Q: What does PBEsol give for a neutral Co-site vacancy (next to 10 Co and 2 Ni) in Co₈Ni [I4/mmm] (Co-rich limit, 27-atom supercell)?
A: The defect formation enthalpy ΔHf is 1.97 eV.